Simulation summary

At the HSE level, interstitial Ni diffusion in bixbyite In$_2$O$_3$ (path: the lowest for long-range travel, charge +2) (remark: a loosely converged saddle; not checked against measurements) shows a diffusion energy barrier of 1.25 eV and a migration volume ΔV$_m$ = ∂E$_m$/∂P of 6.8 Å³.
According to r²SCAN, an O atom (bonded to 2 In and 2 Zn; 3.05 Å from the defect) at an O vacancy holding two H (charge 0; as two H on metals; the missing O was bonded to 1 Ga and 3 Zn; nearest metals Zn at 1.9 Å, Zn at 2.0 Å, Zn at 2.5 Å, Ga at 3.2 Å and Zn at 3.3 Å) in non-crystalline In–Ga–Zn oxide with [In]:[Ga]:[Zn] = 2:1:3 (remark: not checked against measurements; a learned potential made the glass; with the core hole its sign may differ) has an initial-state O 1s core-level binding energy shift relative to the O average in the defect-free film of -0.30 eV and a ΔE$_B$(O 1s, initial state) with respect to the same site in the defect-free cell of -0.05 eV.
According to optB88-vdW//rev-vdW-DF2, the elementary step Ir(CH$_2$CHCH$_2$)(CO)$_3$* + O* ⟶ Ir(CH$_2$CCH$_2$)(CO)$_3$* + OH* on O-precovered Ir(111) at 7.4 O per nm² (in-plane cell area 1.61 nm²) (remark: the same calculation in rev-vdW-DF2 missed its lab check on clean surfaces' barriers; the barrier may be far too high, as the path may not begin at the reactant's lowest pose; the clean surface was searched harder than the layer; the clean surface's cell may differ in width) has a change in transition-state energy from the clean surface, with both energies relative to the gas of 2.10 eV.
At the r²SCAN level, a defect pair of a native C interstitial and a vanadium atom occupying a Si lattice site in 4H-SiC (#186) (4H polytype, charge +3, Cs symmetry, local vibrational mode: the 3rd highest of 4, mostly of atoms other than the defect's C, in a phonon gap) (remark: its lab check passed, but had no case like this) shows a harmonic isotopic shift Δν relative to ¹²C on ¹³C labeling of the defect's C atom of -0.8 1/cm and a harmonic isotopic shift Δν relative to ¹²C on ¹³C labeling of a single site 1.41 Å from the C of the defect of -14.5 1/cm.
At the ωB97X-D3(BJ) level, the gas-phase reaction Hf(CH3O)(MeCp)2(CH3) + HOSiH2OSiH2OH → Hf(OSiH2OSiH2OH)(CH3O)(MeCp)(CH3) + MeCpH (second reactant: a molecular model of a pair of neighbouring silanols; surface modeled: silica; MeCpH: 1-methylcyclopentadiene) (remark: the new group bends back onto the metal, which a surface may not allow) shows a r_H–O (new bond in product 1) of 0.98 Å and a H–O Mayer bond order in the first product (new bond) of 0.85.
According to r2SCAN molecular dynamics, the recoil ejection of SiH2 from the surface of initially bare Si(100), with buckled dimers (p(2×2)), then modified (added HBr: 5.1 per nm²) (kick along the outward normal to the group SiH2 as a whole, which has 2 Si-Si bonds to the surface and whose Si lies 2.05 Å below the highest atom, 1.18 nm² cell at 0 K, one trajectory after a recoil of 6.18 eV) has a potential energy change at 8.63 fs of 0.94 eV, a potential energy change at 18.73 fs of 2.62 eV, a potential energy change at 31.42 fs of 4.06 eV, a potential energy change at 48.87 fs of 4.98 eV, a potential energy change at 75.27 fs of 5.29 eV and a potential energy change at 106.07 fs of 5.13 eV.
At the r²SCAN level, a defect pair of a Si atom occupying a La lattice site and a N atom occupying an O lattice site ($\mathrm{Si_{La}}$–$\mathrm{N_{O}}$) in A-La$_2$O$_3$ (charge +3, at a 4-fold site of O, C1 symmetry, local vibrational mode: the 3rd highest of 5, mainly a stretch of O-Si) (remark: its lab check passed, but had no case like this) shows a ²⁸Si→³⁰Si isotope shift of the harmonic frequency for the defect's Si atom of -9.6 1/cm and a Δω$_{harm}$ (¹⁶O → ¹⁸O at an O site 1.65 Å from the defect Si) of -34.7 1/cm.
At the r²SCAN level, Eu-doped monoclinic Hf$_{0.5}$Zr$_{0.5}$O$_2$ (P21/c) with Eu on 12.5% of cation sites and charge-compensating vacancies on 3.12% of O sites (fully relaxed, single Hf$_{14}$Zr$_{14}$Eu$_4$O$_{62}$ SQS) (remark: not checked against measurements) shows an ε$_∞$ (mean) of 4.59.
According to RPBE, a normal Si-N bond close to the Si(001)/Si$_3$N$_4$ interface (1.7 Å into the amorphous Si3N4 from interface 2, total charge 0, reaction: among the atoms of Si-N + H2, a step that breaks H-H and forms Si-H and N-H) (remark: one path at one site in one model; not checked against measurements) has an initial-state energy relative to the isolated neutral site and gas-phase H$_2$ of 1.17 eV and an E$_{FS}$ − E(site⁰) − E(H$_2$, gas) of 2.26 eV.
At the LAK on r2SCAN geometries level, a Zn atom (bonded to 4 O at 1.90 to 1.98 Å) in amorphous Ga-Zn oxide (Ga:Zn = 1:5) (defect-free, quenched sample 6) (remark: such values missed their lab check; a learned potential made the glass) shows a ⁶⁷Zn NQCC (C_Q) of -17.6 MHz.
At the r2SCAN+rVV10 with HSE06 band edges level, a P atom occupying a Se lattice site ($\mathrm{P_{Se}}$) in orthorhombic Sb$_2$Se$_3$ (#62) (at the 4c position, 3 × Sb at ⟨d⟩ = 2.87 Å, under the growth limit most favourable to the dopant (Δμ_P = 0 eV, Δμ_Se = -0.48 eV, zero = pure element)) (remark: not checked against measurements) shows a charge-state +1 formation energy (E$_F$ at the VB maximum) of 0.23 eV, a charge-state -1 formation energy (E$_F$ at the VB maximum) of 1.39 eV and a formation energy (E$_F$ = E$_g$/2) of 0.68 eV.
According to RPBE//rev-vdW-DF2, the reaction Al(CH3)3* → Al(CH3)2* + CH3* on Al/Sc-terminated Al3Sc(111) precovered with 2.5 (MeCp) per nm² (in-plane cell area 2.03 nm²) (remark: the surface itself rearranges; the layer rearranges into a higher form than its reference, and a lower one may exist; may include a further rebuilding of the surface; any barrier to entering the layer is left out) has a transition-state energy relative to the gas-phase reactant of 1.53 eV.
According to rev-vdW-DF2, the reaction Rh(hfac)(CO)2* → Rh(CO)2* + hfac* on Rh(111) precovered with 11.4 Al per nm² (1.57 nm² cell, hfac: hexafluoroacetylacetonate) (remark: this method missed its lab check on clean surfaces' barriers; the surface itself rearranges; it may split as it lands; the layer has a lower arrangement that the search missed; the search may have missed a lower arrangement of the layer) has an activation energy (E$_a$) relative to the adsorbed reactant state of 0.54 eV.
At the RPBE level, diffusion of the Co vacancy along the coincidence interface of B20 CoSi(001) with Ti(0001) (matched at 6:15 surface cells, rotated by 0°, Ti strained by 3.4% and -0.5%) (remark: the same calculation in r2SCAN missed its lab check; an idealized interface; metastable, as the host can rebuild around the defect; not relaxed in its magnetic state; the interface was relaxed in a higher electronic state) shows a segregation energy of the defect from the CoSi lattice interior (negative = trapped at the boundary) of -0.33 eV.
At the LC-ωPBE-D3(BJ)/SMD//B3LYP-D4 level, the wet-etch step in which H$_3$PO$_4$ in water breaks the Si-O bond of the SiO$_2$ cluster model Si(OH)$_2$F-OSiH$_3$ (4 added explicit waters, c(etchant) = 1 mol/L, along the associative path) (remark: this method missed its lab check; the change with temperature is unreliable) shows a common logarithm of the transition-state theory (TST) rate per bond per second in 1 molar etchant at 80 °C of 2.0 and a common logarithm of the transition-state theory (TST) rate per bond per second in 1 molar etchant at 160 °C of 2.1.
At the PBEsol on HSE06 geometries level, Si on B's site in h-BN (P63/mmc) (at the measured lattice, charge 0, spin 1/2, about C3v symmetry) shows a net unpaired spin on all boron atoms combined of 0.14 electrons, a net unpaired spin on all nitrogen atoms combined of 0.32 electrons and a net unpaired spin on all silicon atoms combined of 0.55 electrons.
At the optB88-vdW//rev-vdW-DF2 level, CH$_3$NH$_2$* → CH$_3$* + NH$_2$* on Al/Ru-terminated RuAl(110) (remark: not checked against measurements) shows a reaction energy with each species adsorbed separately of -0.08 eV.
At the r2SCAN ΔSCF on r2SCAN+rVV10 geometries level, an N atom (in C4H11NSi; bonded to 2 C and Si, and to Mo of the surface) of reacted SiH3(NEt2) (split into C4H11NSi (on Mo) and 2 × H (on Mo)) on clean Mo(110) surface (surface coverage 0.89 nm⁻²) (remark: not checked against measurements; other products may be lower) shows a core-level N 1s binding-energy shift (relative to N bonded to 2 C and Si in gaseous SiH3(NEt2), after adding the adsorbate-free surface's work function) of -0.32 eV, an initial-state part of the N 1s shift (relative to N bonded to 2 C and Si in gaseous SiH3(NEt2), after adding the adsorbate-free surface's work function) of 2.35 eV and a final-state (screening) part of the N 1s shift (relative to N bonded to 2 C and Si in gaseous SiH3(NEt2), after adding the adsorbate-free surface's work function) of -2.67 eV.
According to HSE, a missing O atom near the interface of SiO$_2$ on a relaxed Si$_{0.25}$Ge$_{0.75}$(001) substrate (at a depth of 1.5 Å in amorphous SiO$_2$ from interface 1, 2-fold coordinated by Si) (remark: one site in one model) has a total spin magnetisation in charge state +1 of 1 μB, a R$_{min}$(Si-Si) across the vacancy (charge +1) of 3.91 Å and a largest local magnetic moment by Hirshfeld analysis, on Si, charge state +1 of 0.55 μB.
At the r2SCAN+rVV10 on rev-vdW-DF2 geometries level, an ordered monolayer of the thiol C7H8S (R-SH → RS* + H*, R = benzyl, H* on a surface anion) on clean monoclinic WO$_3$(001) (remark: not checked against measurements; a small difference, which magnifies errors; at one density or more, protons moved, so the layer isn't quite the equation's product) shows a reaction energy ΔE$_r$ per molecule inserted into the monolayer (from 1.84 to 3.69 molecules/nm², negative if downhill) of -1.6 eV.
At the HSE06 on r2SCAN geometries level, a Zn atom (bonded to 4 O; 3.94 Å from the defect) at an O vacancy holding one H (charge -1; as H on metal; the missing O was bonded to 2 In and 2 Zn; nearest metals Zn at 1.8 Å, Zn at 2.0 Å, In at 2.3 Å, In at 2.7 Å and Zn at 3.4 Å) in amorphous oxide of In and Zn in the atomic ratio 1:5 (remark: such values missed their lab check; a learned potential made the glass; it may ionize in a larger cell; metals trap two of the electrons, and in HSE06 such forms are almost never as stable as charge +1) shows a ⁶⁷Zn NQCC (C_Q) of -15.7 MHz.
According to binary-encounter-Bethe (BEB) theory on G0W0 levels//ωB97X-D3(BJ), gaseous La(SMe)3 (name: tris(methanethiolato)lanthanum) (remark: not checked against measurements) has a rate coefficient for ionization by electron impact (Maxwell–Boltzmann distribution, k_BT_e = 2 eV) of 1.8e-15 m³/s, a rate coefficient for ionization by electron impact (Maxwell–Boltzmann distribution, k_BT_e = 3 eV) of 1.1e-14 m³/s, a rate coefficient for ionization by electron impact (Maxwell–Boltzmann distribution, k_BT_e = 5 eV) of 5.8e-14 m³/s and a rate coefficient for ionization by electron impact (Maxwell–Boltzmann distribution, k_BT_e = 10 eV) of 2.5e-13 m³/s.
At the DFT-LDA level, a 6-layer WSe$_2$ multilayer stacked AbA BcB CaC AbA CaC BcB from the bottom up (site letters run upward through the stack, cations lowercase and anions uppercase) (remark: not checked against measurements) shows a valence band maximum with respect to the top-surface vacuum level of -4.973 eV and a CBM energy referenced to the top-surface vacuum level of -4.046 eV.
At the HSE06-D3(BJ)//r2SCAN+rVV10 level, the etch step (*N)2(*NH)SiF + HF(g) + H2O(g) → (*N)(*NH)SiF2 + *NH + H2O(g) (HF breaking the Si-N back bond (to *N), with H2O as the proton's relay) on Si$_3$N$_4$ (amorphous, surface F: 4.3 nm⁻², surface NH: 4.3 nm⁻²) (reacting Si: initial d(Si-F) = 1.59 Å, d(Si-N) = 1.69, 1.80, 1.84 Å, 1.80 Å bond broken, 1.16 nm² supercell) (remark: not checked against measurements; a better way to the gas may need less; a ligand bridges two atoms, which the equation doesn't show; its edge-sharing tetrahedra may be unusually reactive; one patch of a glass that a learned potential made; one site of one small amorphous model; the surface is metastable, as it has a lower form) shows a desorption energy of the gas-phase product of 0.48 eV.
According to HISS, F_O in amorphous In-Ga-Zn-O (In:Ga:Zn = 2:1:2) (remark: a learned potential made the glass; not checked against measurements; some of the neutral vacancies are shallow in r2SCAN, and may ionise in a larger cell) has a standard deviation over sites of the Fermi level, counted upwards from the conduction band minimum, at which the ion takes two electrons and parts into a neutral O vacancy and a distant ion (charge +1) of 0.27 eV.
According to PBEsol + non-self-consistent spin-orbit coupling on rescaled r2SCAN geometries, an unsupported nanowire of diameter 0.82 nm with its axis along [0001], made of Al$_3$Ir (#194) (27 atoms per unit cell, composition Al$_{20}$Ir$_7$) (remark: partly reconstructed from the ideal cut) has a N(E$_F$) of 0.290 states/(eV atom).
According to binary-encounter-Bethe (BEB) theory on G0W0 levels//ωB97X-D3(BJ), gaseous Al(allyl)3 (name: tris(allyl)aluminium) (remark: not checked against measurements) has a total ionization cross section at an incident electron energy of 10 eV of 0.676 Å², a total ionization cross section at an incident electron energy of 12 eV of 1.98 Å², a total ionization cross section at an incident electron energy of 15 eV of 5.11 Å², a total ionization cross section at an incident electron energy of 20 eV of 11.4 Å², a total ionization cross section at an incident electron energy of 30 eV of 20.3 Å² and a total ionization cross section at an incident electron energy of 50 eV of 27.0 Å².
According to r2SCAN on HSE06 geometries, a defect pair of a Ti atom occupying a Hf lattice site and a Mg atom occupying a Hf lattice site ($\mathrm{Ti_{Hf}}$–$\mathrm{Mg_{Hf}}$) in HfZrO$_4$ (#7) (polar orthorhombic phase, Hf and Zr in alternate (001) planes, charge -1, spin 1/2, about C1 symmetry, nucleus: O with 1 Mg at 2.10 Å, 1 Hf at 2.28 Å and 1 Zr at 2.29 Å, with the most spin) (remark: this charge is never the stable one) has a ¹⁷O quadrupole coupling constant of -13.5 MHz and a spin-up minus spin-down electron count in the atom's Voronoi cell of 0.799 electrons.
At the r²SCAN level, Ti on Si's site in Ni3Si (Pm-3m) (rich limits set by the pure elements or spontaneous vacancies, ignoring other compounds) (remark: not checked against measurements) shows a solution energy of Ti under Ni-rich conditions, relative to bulk Ti of -1.60 eV and a solution energy of Ti under Si-rich conditions, relative to bulk Ti of 0.14 eV.
According to r²SCAN, O interstitial near the amorphous Al$_2$O$_3$/amorphous In$_3$GaZn$_2$O$_8$ interface (d = 5.6 Å into a-Al$_2$O$_3$ (interface 1), coordination 1 Al + 1 O for charge 0 and 3 Al for charge -2, Fermi level at the a-In$_3$GaZn$_2$O$_8$ valence-band maximum, μ from O$_2$ molecules) (remark: one site in one model; not checked against measurements) has an E^f (q = 0) of 0.96 eV and an E^f (q = -2) of 3.03 eV.
According to RPBE + harmonic transition-state theory on rescaled r2SCAN geometries and vibrations, interstitial P diffusion in TaN (#189) (P on the N site with that atom kicked out in the ground state, along the fastest diffusion direction, [001], at 1 bar P2, assuming a dilute solution and no compound formation) (remark: not checked against measurements; the small cell strains the interstitial, raising its energy; the small cell strains the saddle, raising its energy; one saddle of the network is mostly a move of host atoms, with an assumed prefactor; a lower path may have been missed) has a log₁₀[Φ/(atoms m⁻¹ s⁻¹)] at 100 °C of -94.4, a log₁₀[Φ/(atoms m⁻¹ s⁻¹)] at 400 °C of -44.9 and a log₁₀[Φ/(atoms m⁻¹ s⁻¹)] at 800 °C of -21.9.
At the transition-state theory with Eckart tunneling on ωB97M-V//ωB97X-D3(BJ) level, the gas-phase formation of SiBr$_3$Cl and TiBrCl$_3$ from SiBr$_4$ and TiCl$_4$ via ligand exchange (remark: not checked against measurements) shows a decadic logarithm of the fraction of reactive collisions in the infinite-pressure limit at 100 °C of -22.5, a decadic logarithm of the fraction of reactive collisions in the infinite-pressure limit at 200 °C of -18.9, a decadic logarithm of the fraction of reactive collisions in the infinite-pressure limit at 300 °C of -16.5 and a decadic logarithm of the fraction of reactive collisions in the infinite-pressure limit at 400 °C of -14.8.